Simulation summary

| crystal | system | functional | mean Si-Si anchoring bond length, pre-kick [Å] | d(Si-H) within the group, prior to the kick [Å] | Si-Si bond length within the group (before the kick) [Å] | mean r(Si-Cl) in the group before the kick [Å] | summed Bader atomic charges of the moiety before the momentum kick [e] |
|---|---|---|---|---|---|---|---|
| initially clean Si(100)-p(2×2) (asymmetric dimers) with 6.8 HCl/nm² added | recoil ejection of Si2HCl3 from the surface, Si2HCl3 group with 2 Si–Si bonds to the solid and its Si at 3.16 Å below the outermost atom, launched as a whole along the outward normal, 1.18 nm² surface cell, T = 0 K | r2SCAN meta-GGA | 2.36 | 1.50 | 2.34 | 2.04 | -0.10 |